alpha-BeO / DFT-PBEsol (remark: doubtful: two programs disagree under PBEsol) / mean linear thermal expansivity at 300 K 4.342 10⁻⁶/K / overall Grueneisen parameter (T = 300 K) 0.910; vs experiment: linear thermal expansion coefficient = 9 10⁻⁶/K (wurtzite, ceramic), Grüneisen parameter = 1.27 (bromellite, 298 K)